Within HSE06 hybrid DFT, KIOF4 in Cm, #8 is found to have a calculated band-gap energy of 6.84 eV.
Ra2AcBiO6 in Fm-3m, #225 was studied in HSE06 hybrid DFT, where its calculated band-gap energy equals 3.42 eV.
K3NaPt2As4 in P-1, #2 was studied in r2SCAN+rVV10, where its calculated band-gap energy equals 0.80 eV.
Cs2RbI3 in P4/mmm, #123 was studied in HSEsol, where its calculated band-gap energy equals 4.68 eV.